Simulation summary

formula; symmetry; theory; optical dielectric constant (real part, 633 nm); imaginary part of the relative permittivity at 633 nm
tetragonal La2MgCSb; P4/mmm, No. 123; r2SCAN; 7.8; 7.6
orthorhombic Ca3Ag4Bi4; Immm, No. 71; r2SCAN+rVV10; 12; 18